Simulation summary

Within hybrid DFT (HSE06), a H interstitial defect adjacent to substitutional Mn on the Ga site (H_i–Mn_Ga) in wurtzite gallium mononitride (No. 186) (charge +1, spin 2, about Cs symmetry, nucleus: Mn with 4 N at 1.89 to 2.43 Å, 1 H at 1.94 Å and 2 Ga at 2.72 Å, part of the defect and with the most spin) (remark: not checked against measurements) is found to have a manganese-55 quadrupolar coupling constant of -77.8 MHz and a nuclear quadrupole coupling asymmetry η of 0.53.